Computed values

[r²SCAN+rVV10] Tl3LaTb2Te6 [C2/m]: electron mass parallel to the a-axis = 0.42 m0, effective electron mass in the b direction = 0.58 m0, m_e* (⊥ ab) = 2.9 m0
[r²SCAN+rVV10] C6H4Br2ClN [P21/c, No. 14]: electron effective mass along a direction 17° from [101] = 1.5 m0, effective electron mass in the b direction = 5.8 m0, electron effective mass along a direction 2° from [10−1] = 6.4 m0
[r²SCAN+rVV10] Tl3Tm3NpS8 [R-3m]: effective mass of electrons in the (001) plane = 2.9 m0
[r²SCAN] BiCuZrS4 [Imma, No. 74]: effective electron mass in the b direction = 0.31 m0, electron mass parallel to the a-axis = 0.41 m0, electron effective mass along c = 0.62 m0
[r²SCAN] Na3Pa2NbN6 [C2/m]: effective mass of electrons at an angle of 6° to the normal of the (100) plane = 0.74 m0, effective electron mass in the b direction = 0.79 m0, electron mass 6° off the c-axis = 7.0 m0
[r²SCAN] Ca2AgBiS4 [Fmm2, No. 42]: electron effective mass along c = 0.15 m0, electron mass parallel to the a-axis = 0.21 m0, effective electron mass in the b direction = 3.1 m0
[r²SCAN] Ca2MnGaS5 [Cmc21, No. 36]: electron mass parallel to the a-axis = 0.47 m0, electron effective mass along c = 1.4 m0
[r²SCAN+rVV10] Y(NH3)Br3 [P-1]: electron effective mass along a direction 11° from [01−1] = 1.3 m0, electron effective mass m_e* at 12° from a = 2.8 m0, electron effective mass along a direction 10° from [1−1−1] = 7.2 m0
[r²SCAN] FeTeS [Pmn21, No. 31]: effective electron mass in the b direction = 0.92 m0, electron effective mass along c = 1.1 m0, electron mass parallel to the a-axis = 1.6 m0
[r²SCAN+rVV10] Cs2PuI2Br4 [I4/mmm, No. 139]: effective mass of electrons in the (001) plane = 30 m0, electron effective mass along c = 20 m0
[r²SCAN] Zn2VIO7 [Pc, No. 7]: electron effective mass along a direction 11° from [101] = 2.2 m0, effective electron mass in the b direction = 2.9 m0, electron effective mass along a direction 9° from [10−1] = 3.1 m0
[r²SCAN+rVV10] C10H8N2O [P-1, No. 2]: electron mass 13° off the c-axis = 7.8 m0, electron effective mass along a direction 15° from [1−10] = 14 m0